Crystal & System & Method & Remark & Result \\
\hline
bilayer GaS, parallel, AbbA/AbbA stacking & at -2% biaxial strain, sites lettered from the bottom, anions in capitals & HSE06-D3(BJ) on r²SCAN+rVV10 geometries & not checked against measurements; sensitive to the layer spacing, which this method didn't relax & ΔE vs. AbbA BccB stacking 85.29 meV per unit cell \\
midpoint structure between the AbbA BccB and AbbA CaaC registries of R-stacked bilayer GaSe & at -2% biaxial strain, sites lettered from the bottom, anions in capitals & LDA & not checked against measurements & ΔE vs. AbbA BccB stacking 12.55 meV per unit cell; vdW gap d$_{vdW}$ (atomic plane to atomic plane) 3.274 Å \\
a bilayer of GaSe-type GaInS2 (S-Ga-In-S from the bottom) on GaSe-type GaInS2 (S-In-Ga-S from the bottom) with its upper layer shifted 1/6 of the cell's long diagonal from AbbA AbbA stacking & sites lettered from the bottom, anions in capitals, AbbA BccB is at 1/3 & r²SCAN+rVV10 & not checked against measurements & ΔE vs. AbbA BccB stacking 48.98 meV per unit cell; vdW gap d$_{vdW}$ (atomic plane to atomic plane) 3.533 Å; ΔV (top vacuum − bottom vacuum) 0.5 mV \\
bilayer of GaSe-type In2SSe (S-In-In-Se from the bottom) on GaSe-type In2SSe (Se-In-In-S from the bottom) with its upper layer shifted 1/6 of the cell's long diagonal from AbbA AbbA stacking & sites lettered from the bottom, anions in capitals, AbbA BccB is at 1/3 & r²SCAN+rVV10 & not checked against measurements & ΔE vs. AbbA BccB stacking 62.76 meV per unit cell; vdW gap d$_{vdW}$ (atomic plane to atomic plane) 3.441 Å; ΔV (top vacuum − bottom vacuum) 6.6 mV \\
bilayer of GaSe-type In2SeTe (Se-In-In-Te from the bottom) on GaSe-type In2SeTe (Te-In-In-Se from the bottom) midway between AbbA BccB and AbbA CaaC stacking & sites lettered from the bottom, anions in capitals & LDA & not checked against measurements & ΔE vs. AbbA BccB stacking 29.51 meV per unit cell; vdW gap d$_{vdW}$ (atomic plane to atomic plane) 2.956 Å \\
parallel bilayer of GaSe-type AlS midway between AbbA BccB and AbbA CaaC stacking & sites lettered from the bottom, anions in capitals & LDA & not checked against measurements & ΔE vs. AbbA BccB stacking 11.10 meV per unit cell; vdW gap d$_{vdW}$ (atomic plane to atomic plane) 3.200 Å \\